First-principles data

Formula	Space group	System	experiment	Method	Remark	Result
vanadium trialuminide (VAl3)	I4/mmm	(213) slab, outer planes as cut: Al/Al/V/Al at depths of 0.0/0.4/0.7/1.1 Å, axes: 3.8 × 3.8 × 8.3 Å	-	rev-vdW-DF2	not checked against measurements	WF 4.29 eV
amorphous In-Ga-Zn oxide (In:Ga:Zn = 1:2:1)	-	O vacancy (charge +1; the missing O was bonded to 3 Ga; nearest metals Ga at 1.8 Å, Ga at 1.8 Å, Ga at 2.4 Å, Ga at 3.3 Å and Zn at 3.4 Å)	-	r²SCAN	not checked against measurements; a learned potential made the glass; this form is never the stable one in HSE06	rms width of the whole ESR spectrum from In, Ga and H hyperfine coupling 51.1 mT; standard deviation of the complete electron paramagnetic resonance line shape from hyperfine coupling to all indium, gallium and hydrogen nuclei but the single largest contributor 19.8 mT; spin PR (fraction of the ~170-atom supercell) 0.046
amorphous SiC:H with a hydrogen content of 42 at.% (simulation cell Si40C44H60)	-	reaction Si-Si + H2 → Si-H + H-Si of one molecule with one Si-Si bond, at one 2.4 Å bond picked as typical, with the attacked Si bonded to 3 C and 1 Si, and the leaving Si to 1 H, 1 C and 2 Si at angles of 106°, 107° and 115° to the bond, in the product	-	r2SCAN+rVV10	the glass is a bond-switching model	attacked-Si Bader charge 2.74 e; partial charge (Bader) on the leaving Si 1.96 e; Bader charge of the molecule's attacking hydrogen -0.70 e; Bader charge on the transferred H atom -0.65 e
molybdenum (Mo)	Im-3m	(310) slab, unreconstructed (110) vicinal	Mo (bcc, Im-3m): mean surface energy 2.2 J/m²	RPBE on rescaled PBEsol geometries	not checked against measurements	surface formation energy 2.93 J/m2
hydroxylated wurtzite ZnO(0001), with 5.6 bridging OH per nm²	-	C atom (in C2H5S; bonded to 2 H, C and S) of reacted EtSH (split into C2H5S (on Zn) and H (on O)), coverage 0.92 per nm²	-	HSE06 ΔSCF on r2SCAN+rVV10 geometries	not checked against measurements; the slab has an unscreened polarization field; other products may be lower	core-level C 1s binding-energy shift (relative to C bonded to 2 H, C and S in gaseous EtSH) -2.65 eV
amorphous Si3N4 with 4.3 NH2 and 4.3 NH per 100 Å² of surface	-	reaction Si(OH)(OtBu)3 → C12H27O4Si* + H* (by O-H scission, opening one of the surface's Si-N bonds; Si(OH)(OtBu)3 = tris(tert-butoxy)(hydroxy)silane), cell footprint 1.16 nm²	-	r2SCAN+rVV10	not checked against measurements; its edge-sharing tetrahedra may be unusually reactive; one patch of a glass that a learned potential made; the slab has a lower form	reaction energy from the separated reactants to the adsorbed products, with the surface annealed -1.85 eV
gaseous BBr3(PMe3)	-	name: tribromo(trimethylphosphine)boron	-	ωB97M-V without VV10//ωB97X-D3(BJ)	-	dipole moment μ 7.11 D
amorphous In-Ga-Zn oxide (In:Ga:Zn = 5:1:3)	-	O atom (neighbours Zn at 2.00 Å (which has 4 O), In at 2.17 Å (6 O), In at 2.17 Å (5 O), In at 2.20 Å (5 O); 2.75 Å from the defect) at an O vacancy (charge +2; the missing O was bonded to 3 In and 1 Zn; nearest metals In at 2.3 Å, In at 2.3 Å, Zn at 2.6 Å, In at 2.6 Å and In at 3.7 Å)	-	r2SCAN with a full core hole	such values missed their lab check; a learned potential made the glass	defect-induced shift of the same atom's O K-edge onset -0.49 eV; O K-edge XAS centroid shift vs. the same atom in the defect-free structure -0.01 eV
polar orthorhombic (Pca21) ZrO2 with 6.25% Ge on the cation sites, the dopants filling adjacent cation planes in turn, normal to the b axis	-	stress-free Zr30Ge2O64 cell, monodomain, 1 = long axis, 3 = polarization direction with fluorite as the nonpolar reference	-	GGA-PBEsol	not checked against measurements	stiffness tensor element c44 70 GPa; stiffness tensor element c55 60 GPa; stiffness tensor element c66 100 GPa
superlattice of alternating rutile TiO2 and ZrO2 layers in the (100) orientation	-	3/1 cation-layer stacking, stress-free, P2 symmetry, ideal rutile axes	-	GGA-PBEsol	not checked against measurements	unit-cell dimension a 4.658 Å; b-axis lattice constant 4.650 Å; cell parameter along the c axis 3.048 Å; V/Z 33.01 Å3; maximum deviation from 90° of the angles between lattice vectors 0.4 °
BCl3 adsorbed on fluorinated monoclinic HfO2(001), with 7.6 bridging F per nm²	-	coverage 0.95 per nm², intact	-	r2SCAN+rVV10	partly dissociated, with a bond stretched by over 18%; one of several forms of this termination; the surface is metastable, as it has a lower form	slab deformation energy 0.94 eV; deformation energy of the adsorbate 2.19 eV; adsorbate-surface interaction energy E_int at the adsorbed geometry -4.59 eV; nonlocal vdW term of the adsorption energy -0.41 eV; change in zero-point energy upon adsorption 0.03 eV; highest adsorbate harmonic frequency 971 1/cm
the reaction AlH(CH3)2I* + ScI2* → AlH(CH3)I* + Sc(CH3)I2* on Al/Sc-terminated Al3Sc(111)	-	-	-	RPBE//rev-vdW-DF2	this method puts whole depositions too far uphill	reaction energy at infinite separation of the adsorbed species -0.12 eV
pair of neutral Cr and Sb atoms in vacuum	-	lowest potential curve found, separated-atom asymptote set to zero	-	scalar-relativistic r2SCAN	not checked against measurements	interatomic potential energy U(r) at r = 0.7 Å 619.5 eV; interatomic potential energy U(r) at r = 0.8 Å 384.5 eV; interatomic potential energy U(r) at r = 0.9 Å 251.2 eV; interatomic potential energy U(r) at r = 1 Å 166.8 eV; interatomic potential energy U(r) at r = 1.1 Å 110.7 eV; interatomic potential energy U(r) at r = 1.2 Å 72.55 eV
ordered Sc0.125Al0.875N	Cm	Ni interstitial defect, alloy with ordered site occupancies	-	HSE	-	minimum Ni–N interatomic distance in charge state +2 1.98 Å; minimum Ni–N interatomic distance in charge state +1 1.86 Å; minimum Ni–N interatomic distance in charge state 0 1.86 Å; minimum Ni–N interatomic distance in charge state -1 1.89 Å; minimum Ni–N interatomic distance in charge state -2 1.98 Å
amorphous In-Ga-Zn oxide (In:Ga:Zn = 1:4:1)	-	Ga atom (bonded to 4 O; 2.57 Å from the defect) at interstitial H (charge +1; as a hydroxyl; nearest metals In at 2.4 Å, Ga at 2.5 Å, Ga at 2.6 Å, Ga at 2.8 Å and Ga at 3.0 Å)	-	LAK on r2SCAN geometries	such values missed their lab check; a learned potential made the glass; the sign means little, as η is near 1	⁷¹Ga QCC (C_Q) 16.6 MHz
monoclinic (P21/c) ZrO2 with La on 6.25% of the cation sites and compensating vacancies on 1.56% of the O sites	-	stress-free, one quasi-random Zr30La2O63 cell	-	HSE06 on r2SCAN+rVV10 geometries	not checked against measurements	HOMO energy relative to the polar Pca2_1 phase, anion-aligned -0.03 eV; ΔE_CBM vs polar Pca21 phase (anion alignment) 0.06 eV
the reaction BH2OC(CH3)(CHC(CH3)(O))* → acac* + BH2* on Ru(10-11)	-	acac: acetylacetonate	-	r2SCAN+rVV10//rev-vdW-DF2	the same calculation in rev-vdW-DF2 missed its lab check	reaction barrier measured from the adsorbed reactant 0.79 eV; E_TS relative to the gas-phase reactant -2.65 eV
polar orthorhombic Hf0.5Zr0.5O2 whose cation sites are 12.5% Y and 6.25% Ge, with 3.12% of the O sites vacant to compensate	-	zero external stress, one Hf13Zr13Y4Ge2O62 SQS supercell, one domain, index 1 for the long axis and 3 for the polar axis, pointing along P relative to fluorite	-	LDA	not checked against measurements; functionals disagree widely	stress-form piezoelectric constant (e33) -1.91 C m⁻²
bare CoSi2(111), ending in a Si-Co-Si trilayer	-	surface Co atom (bonded to 7 Si, and to Ta of the adsorbate; 0.2 Å below the adsorbate-free surface's top heavy atom) beside reacted Ta(NMe2)5 (split into C8H24N4Ta (on Co and Si) and C2H6N (on Si)), coverage 0.91 per nm²	-	RPBE ΔSCF on r2SCAN+rVV10 geometries	its lab check passed, but had no case like this; its calibration, in a metal, may not carry over; other products may be lower	BE(Co 2p3/2) relative to the Fermi edge with single-line experimental calibration 778.56 eV
Si(111), with one H on each top Si atom	-	etch step (*Si)GeH2Cl + HF(g) + H2O(g) → *SiH + GeH2ClF(g) + H2O(g) (HF breaking the last Ge-Si back bond, with H2O as the proton's relay), 1.15 nm² cell	-	transition-state theory on rev-vdW-DF2//r2SCAN+rVV10	r2SCAN+rVV10 missed its lab check on barriers	log10 k (k in s⁻¹) at 25 °C, starting from the adsorbed state -19.7; log10 k (k in s⁻¹) at 250 °C, starting from the adsorbed state -6.6; log10 k (k in s⁻¹) at 600 °C, starting from the adsorbed state 0.3
gaseous BCl3(PH3)	-	name: trichloro(phosphine)boron	-	ωB97X-D3(BJ)	-	Hirshfeld charge q(B) 0.01 e; Hirshfeld net atomic charge on each chlorine -0.14 e; Hirshfeld partial charge on the phosphine ligand 0.42 e
amorphous Al2O3 with 7.2 OH per nm²	-	F atom (in a molecule with no bond to the surface; bonded to C; one of 3 alike) of intact adsorbed CF3COOH, coverage 0.90 per nm²	-	PBEsol ΔSCF on r2SCAN+rVV10 geometries	its lab check passed, but had no case like this; one small patch, and a learned potential made the glass; the surface is metastable, as it has a lower form; at best metastable, as a reacted form is lower	F 1s BE (vs. E_vac of the adsorbate-free surface, one-point calibration to experiment) 693.47 eV
ZrO2 in the tetragonal P42/nmc structure with Y replacing 6.25% of the cations, charge-balanced by vacancies on 1.56% of the O sites	-	epitaxially strained to the (111) plane of the polar phase at +2% biaxial strain, in its own lowest-energy orientation, single Zr30Y2O63 SQS	-	r2SCAN+rVV10	not checked against measurements; the tetragonal cell is distorted, and is tetragonal only on average	pseudocubic lattice parameter, shortest axis 5.127 Å; intermediate-length cell edge in the pseudocubic setting 5.141 Å; longest pseudocubic lattice constant 5.243 Å
bare TiN(100) versus amorphous SiO2 with 4.1 OH per nm²	-	initial uptake of HfCl4 after the inhibitor acetylacetone (enol) (100 Pa; a full layer wherever it stays), under 10 Pa of precursor	-	transition-state theory on rev-vdW-DF2//r2SCAN+rVV10 (no better than guessing on published processes)	this method missed its lab check on sticking probabilities; first steps on ideal surfaces, not a film's selectivity; one patch of a glass that a learned potential made; the limits are for a further step that takes 1 s or no time; the slab has a lower form; this approach missed its lab check on selectivity; uptake on TiN(100) is rough	lower bound of log10 of the TiN(100)-to-SiO2 uptake-rate ratio at 150 °C -20.6; lower bound of log10 of the TiN(100)-to-SiO2 uptake-rate ratio at 250 °C -19.5; lower bound of log10 of the TiN(100)-to-SiO2 uptake-rate ratio at 350 °C -18.5; upper bound on log10(r_TiN(100)/r_SiO2) at 150 °C -13.8; upper bound on log10(r_TiN(100)/r_SiO2) at 250 °C -11.7; upper bound on log10(r_TiN(100)/r_SiO2) at 350 °C -10.0
amorphous In-Ga-Zn oxide (In:Ga:Zn = 2:1:1)	-	H atom (of a hydroxyl; nearest O at 0.987 and 1.84 Å; its O has In at 2.27 Å (which has 6 O), In at 2.27 Å (5 O), In at 2.40 Å (5 O)) at an O vacancy holding two H (charge +2; as one H on metal and a hydroxyl; the missing O was bonded to 3 In; nearest metals In at 1.9 Å, In at 2.1 Å, In at 2.3 Å, In at 3.1 Å and Ga at 3.3 Å)	-	LAK on r2SCAN geometries	such values missed their lab check, which had only other elements; a learned potential made the glass	NQCC C_Q for ²H 0.225 MHz; η (EFG) 0.08
V_O in a-Ga-Zn-O (Ga:Zn = 1:5)	-	independent structural model 5 with 150 atoms	-	r2SCAN + transition-state theory	a learned potential made the glass; not checked against measurements	lg(D / cm² s⁻¹) at 100 °C for q = +2 -20.6; lg(D / cm² s⁻¹) at 200 °C for q = +2 -16.6; lg(D / cm² s⁻¹) at 300 °C for q = +2 -13.9; lg(D / cm² s⁻¹) at 400 °C for q = +2 -12.1
Fe(CO)2 + I⁻ channel of DEA to gaseous FeI(CO)2	-	-	-	B2GP-PLYP-D3(BJ)//ωB97X-D3(BJ)	not checked against measurements; spin-contaminated	thermodynamic energy threshold E_thr at 0 K -0.47 eV
bare Ge(100), with buckled dimers (p(2×2))	-	reaction SiCl4 → SiCl3* + Cl*, 1.28 nm² cell, gas at 10 Pa	-	transition-state theory on optB88-vdW//r2SCAN+rVV10	r2SCAN+rVV10 missed its lab check on sticking probabilities; a lower path may exist; with estimated vibrations	Arrhenius activation energy for reaction from the adsorbed state (250 °C) 0.54 eV; common logarithm of the forward reaction rate coefficient (per second, from the adsorbed state) at 250 °C 7.9; log10 of the reverse rate constant in s⁻¹ at 250 °C -2.3; log10 of the forward turnover frequency in s⁻¹ at 250 °C, neglecting the reverse reaction 0.5
elementary step OH_ad → H_ad + O_ad on the Rh(111) surface in the presence of 6.0 coadsorbed CH3C per nm²	-	1.01 nm² of surface per periodic cell	-	rev-vdW-DF2	this method missed its lab check on clean surfaces' barriers	reaction barrier measured from the adsorbed reactant 0.92 eV; activation energy of the reverse reaction from the separately adsorbed products 1.12 eV; transition-state energy relative to that on the clean surface, both referenced to the gas phase 0.11 eV
Ce-substituted Pbca Hf0.5Zr0.5O2 (antipolar orthorhombic), Ce/(all cations) = 6.25%	-	epitaxially strained to the (001) plane of the polar phase at -3% biaxial strain, in its own lowest-energy orientation, single Hf15Zr15Ce2O64 SQS	-	r2SCAN+rVV10	not checked against measurements	energy relative to the polar o-phase (Pca2_1) film -86.8 meV per formula unit
Ir(211) slab with a HCOO adsorbate layer	-	1.09 nm² of surface per periodic cell	-	rev-vdW-DF2	-	adlayer formation energy per adsorbate at 8.2 nm⁻², from H2O(g), CH4(g) and H2(g) 1.33 eV; adlayer formation energy per adsorbate at 9.1 nm⁻², from H2O(g), CH4(g) and H2(g) 1.53 eV; adlayer formation energy per adsorbate at 11.0 nm⁻², from H2O(g), CH4(g) and H2(g) 1.88 eV
amorphous InGaZnO4 of low density (5.24 g/cm³)	-	O atom (bonded to 3 In; 3.32 Å from the defect) at interstitial H (charge +1; as a hydroxyl; nearest metals Ga at 2.5 Å, Zn at 2.7 Å, In at 2.9 Å, Ga at 3.0 Å and In at 3.0 Å)	-	r²SCAN	such values missed their lab check; a learned potential made the glass	¹⁷O C_Q 5.50 MHz; η (EFG) 0.42